| formula | symmetry | functional | remark | E_mix (ref. Mg₂Ge and Mg₂Si, both Fm3̄m) [meV/atom] |
|---|---|---|---|---|
| ordered Mg₂Si₀.₇₅Ge₀.₂₅ | Pm3̄m, No. 221 | PBE+D3 | doubtful: it includes the strain energy of another functional's geometry | 0.229 |
| ordered Mg₂Si₀.₂₅Ge₀.₇₅ | Pm3̄m, No. 221 | PBE+D3 | doubtful: it includes the strain energy of another functional's geometry | 0.218 |